Computed values

Task: estimate the HSEsol result for dizirconium carbide (Zr₂C) [P3̄m1, no. 164] (remark: doubtful).
Answer: Fermi-surface average of v_F 4.403 10⁵ m/s